trigonal TaW3S6Te2 (P3m1), +0.75% strain applied along the [1-100] axis by PBE+D3(BJ) (remark: doubtful) => D(E) averaged from about 0.4 eV below to about 0.4 eV above E_F 0.242 states/eV per atom
monoclinic HfNbSi2O8 (P2), -2.4% strain applied along the [100] axis by r2SCAN (remark: doubtful: the average over energy may be far from the value at the Fermi level itself, and can even change the other way) => D(E) averaged from about 0.4 eV below to about 0.4 eV above E_F 0.308 states/eV per atom
roaldite (tetrairon mononitride), spin polarization neglected by PBEsol => D(E) averaged from about 0.4 eV below to about 0.4 eV above E_F 2.106 states/eV per atom
trigonal TiTa2Nb3N6 (P3m1) by rev-vdW-DF2 => D(E) averaged from about 0.4 eV below to about 0.4 eV above E_F 0.304 states/eV per atom
tetragonal dibismuth tetroxide (P42/mnm), initial structure: rutile by WC => D(E) averaged from about 0.4 eV below to about 0.4 eV above E_F 0.361 states/eV per atom
orthorhombic MnFe2Pd4Pt5 (Pmm2), -1% strain applied along the [010] axis by PBE => D(E) averaged from about 0.4 eV below to about 0.4 eV above E_F 0.858 states/eV per atom, electron spin polarization in an energy window around E_F -21.11 %, highest spin moment of any atom 3.895 μB
trigonal ordered WTaS0.5Se3.5 (P3m1) by LDA => D(E) averaged from about 0.4 eV below to about 0.4 eV above E_F 0.357 states/eV per atom
trigonal Mn3Co6Ga2Sn (P-3m1) by PBEsol => D(E) averaged from about 0.4 eV below to about 0.4 eV above E_F 0.551 states/eV per atom, highest spin moment of any atom 2.853 μB